surface-hydroxylated m-ZrO2(001) (7.5 OH_br/nm²), surface Zr atom (bonded to 6 O, and to O of the adsorbate; 1.1 Å below the adsorbate-free surface's top heavy atom) beside the adsorbed product of the step O-Hf(C5H5)(NMe2)2* + H2O → O-Hf(C5H5)(NMe2)(OH)* + HNMe2 (earlier: HfCp(NMe2)3 binds at O-H and loses NMe2 as HNMe2), coverage 0.93 per nm²; HSE06 ΔSCF on r2SCAN+rVV10 geometries (remark: its lab check passed, but had no case like this; the product may have lower forms; less sure, as electrons probably drifted into a level that the hole pulls down; less sure for a transition metal in a compound); core-level Zr 3d5/2 binding-energy shift (relative to the substrate's own line): -0.19 eV